Simulation summary

Q: What does DFT-PBE give for the neutral hydrogen interstitial (Hᵢ) in trigonal LiBaGaF₆ in P312 (27-atom supercell)?
A: The M_tot per cell is 1 μ_B.

Q: What does PBEsol+D3(BJ)+U give for a neutral Cu-on-Al antisite in chalcopyrite CuAlS2 in I-42d (32-atom cell) (remark: doubtful: the moment doesn't fit the electron count, so bands are partly filled on this k-mesh)?
A: The M_tot per cell is 0.589 μ_B and the highest spin moment of any atom is 0.056 μ_B.

Q: What does DFT (LDA) give for antimony substituting for magnesium (SbMg) in SOD-magnesium oxide (on 1 of 12 sublattice sites)?
A: The M_tot per cell is 1 μ_B and the highest spin moment of any atom is 0.433 μ_B.

Q: What does PBE+D3(BJ) give for bismuth substituting for molybdenum (BiMo) (next to 6 Se) in trigonal Mo₂SSe₃ in P3m1 (on 1 of 8 sublattice sites) (remark: doubtful)?
A: The M_tot per cell is 0.255 μ_B and the highest spin moment of any atom is 0.033 μ_B.

Q: What does DFT (LDA) give for a neutral vacant phosphorus site (VP) (site 3 of 7) in trigonal Ga₄Al₄P₇As in P3m1 (48-atom supercell) (remark: doubtful)?
A: The M_tot per cell is 0.223 μ_B and the highest spin moment of any atom is 0.020 μ_B.

Q: What does revPBE+D3(BJ) give for arsenic substituting for tellurium (AsTe) in trigonal Cd₃Se₂Te in P3m1 (on 1 of 4 sublattice sites) (remark: doubtful: the moment doesn't fit the electron count, so bands are partly filled on this k-mesh)?
A: The M_tot per cell is 0.555 μ_B and the highest spin moment of any atom is 0.237 μ_B.

Task: estimate the DFT (LDA) result for a neutral H interstitial in wurtzite BP in P63mc (72-atom cell) (remark: doubtful: the moment doesn't fit the electron count, so bands are partly filled on this k-mesh).
Answer: M_tot per cell 0.555 μ_B and highest spin moment of any atom 0.079 μ_B

Q: What does DFT (r2SCAN) give for a neutral O vacancy (site 5 of 8) in HfZrTi2O8 in Pmm2 (24-atom cell) (remark: doubtful: the moment doesn't fit the electron count, so bands are partly filled on this k-mesh)?
A: The M_tot per cell is 0.684 μ_B and the highest spin moment of any atom is 0.053 μ_B.

Task: estimate the DFT (LDA) result for mercury substituting for yttrium (HgY) in rhombohedral yttria (Y₂O₃) in R3̄c (on 1 of 12 sublattice sites).
Answer: M_tot per cell 1 μ_B and highest spin moment of any atom 0.147 μ_B

Task: estimate the DFT (r2SCAN) result for arsenic substituting for sulfur (AsS) in orthorhombic Cd₃SeS₂ in Imm2 (on 1 of 10 sublattice sites) (remark: doubtful).
Answer: M_tot per cell 0.252 μ_B and highest spin moment of any atom 0.057 μ_B

Q: What does DFT-PBE give for a neutral N vacancy (3-fold site) in Al2InN3 in Cmc21 (48-atom cell) (remark: doubtful)?
A: The M_tot per cell is 0.105 μ_B and the highest spin moment of any atom is 0.006 μ_B.

Task: estimate the DFT-PBEsol result for a neutral vacant rubidium site (VRb) in orthorhombic CsRbO₂ in Imm2 (32-atom supercell) (remark: doubtful: the moment doesn't fit the electron count, so bands are partly filled on this k-mesh).
Answer: M_tot per cell 0.819 μ_B and highest spin moment of any atom 0.063 μ_B